| Crystal | Functional | Remark | Result |
|---|---|---|---|
| non-crystalline Ti0.55Hf0.45O2 | r2SCAN+rVV10 | a learned potential made the glass; this method failed its lab check; its conductivities tend to be low | Allen–Feldman thermal conductivity κ_AF at T = 600 K 1.14 W/mK |
| non-crystalline Zn0.75Sn0.2In0.05Ox | r2SCAN+rVV10 | a learned potential made the glass | high-frequency dielectric constant 4.29; static dielectric constant ε_0 13.7 |
| amorphous Si48La47Ti5 oxide | a learned potential | - | density ρ 4.488 g/cc; atomic number density 68.305 atoms/nm³; mean cation co-ordination number 5.642 |
| non-crystalline Se0.67Ge0.13Si0.13As0.07 | r2SCAN+D3 | a learned potential made the glass | calculated gap without tail states 1.888 eV |
| a-Fe0.5B0.26Co0.24 | r2SCAN meta-GGA | a learned potential made the glass | isochoric specific heat capacity from harmonic phonons at 100 K 0.228 J g⁻¹ K⁻¹; isochoric specific heat capacity from harmonic phonons at 150 K 0.330 J g⁻¹ K⁻¹; isochoric specific heat capacity from harmonic phonons at 200 K 0.394 J g⁻¹ K⁻¹; isochoric specific heat capacity from harmonic phonons at 250 K 0.437 J g⁻¹ K⁻¹; isochoric specific heat capacity from harmonic phonons at room temperature 0.465 J g⁻¹ K⁻¹; isochoric specific heat capacity from harmonic phonons at 400 K 0.500 J g⁻¹ K⁻¹ |
| non-crystalline Se0.83Sb0.1Ge0.07 | r2SCAN with HSE06's shift | a learned potential made the glass | real part of the refractive index at 1550 nm 2.786 |
| non-crystalline B0.44Si0.25Ge0.23P0.08O1.82 | r2SCAN+rVV10 | a learned potential made the glass | density ρ 2.571 g/cc; elastic modulus 40.712 GPa; mean number of nearest neighbours around a cation 3.606; bond length averaged over all bonds 1.553 Å; energy of formation from the elements -2.416 eV atom⁻¹ |
| non-crystalline Y0.79Al0.16La0.05Ox | r2SCAN+rVV10 | a learned potential made the glass | density ρ 4.973 g/cc; elastic modulus 110.886 GPa; mean number of nearest neighbours around a cation 5.883; bond length averaged over all bonds 2.246 Å; energy of formation from the elements -3.727 eV atom⁻¹ |